First-principles data

formula	space group	functional	remark	linear birefringence (e-ray index minus o-ray index)
Cs2AgInCl6 double perovskite	Fm-3m	PBEsol	-	0.000
cubic barium stannate	-	PBEsol	-	0.000
Au3As	Pm-3m	r2SCAN	-	0.000
K2H6PbO6	R-3	r2SCAN	doubtful: two programs disagree under PBEsol	0.046
Nb3K2RbO9	P3m1	PBEsol	-	-0.099
BaNaSeF	P4/nmm	r2SCAN+D3(BJ)-ATM	doubtful	-0.085
SnPbLa2O6	R-3	PBEsol	-	-0.193
NaLuSb2O6	R3	PBEsol	doubtful: two programs disagree under PBEsol	0.116
Cd4SiGeO8	F-43m	LDA	-	0.000
NbAg3S4	I-43m	AM05	-	0.000
IrNaRbCsCl6	F-43m	LDA	-	0.000
BeCd3Te4	P-43m	LDA	-	0.000